Calculated properties

DFT-HSE06 run on tetragonal Mg3WRh4 in #139, (100) surface, 6.5 Å film finished: work function φ = 4.4 eV
DFT-r2SCAN run on orthorhombic Co2Ge (dicobalt germanide) in #62, (100) surface, 4.9 Å film finished: work function φ = 4.4 eV